{"compound": "the reaction Al(Me-amd)(CH3)2* → Al(CH3)2* + Me-amd* on Al/Cu-terminated θ-CuAl2(101)", "system": "Me-amd: N,N'-dimethylacetamidinate", "method": "harmonic transition-state theory on RPBE//rev-vdW-DF2", "remark": "the reactant is unbound in this method, so this means little", "log10 kf(200 °C) in s⁻¹": 11.0, "log10 kf(300 °C) in s⁻¹": 11.3, "log10 kf(400 °C) in s⁻¹": 11.6}
{"compound": "reaction Si3H8* → SiH3SiH2* + SiH3* on Si-terminated C54-TiSi2(111) precovered with 1.7 C6H6 per nm²", "system": "supercell area of 1.82 nm²", "method": "harmonic transition-state theory on r2SCAN+rVV10//rev-vdW-DF2", "remark": "the same calculation in rev-vdW-DF2 missed its lab check on clean surfaces' barriers; a pose with a barely broken bond is lower; an adsorbed state may be short-lived; it may split as it lands", "log10 kf(200 °C) in s⁻¹": 5.6, "log10 kf(300 °C) in s⁻¹": 6.6, "log10 kf(400 °C) in s⁻¹": 7.2}